Calculated properties

bare TiN(100) surface, reaction Mo(CO)6 → Mo(CO)5* + CO* at a full inhibitor layer of acetylacetone (enol) (bound by Hacac → C5H7O2* + ½ H2; 3.4 per nm²), slab cell with a surface area of 1.78 nm²; r²SCAN+rVV10; dTS(Mo–C), reacting atoms 3.42 Å; dTS(C–Ti), reacting atoms 3.52 Å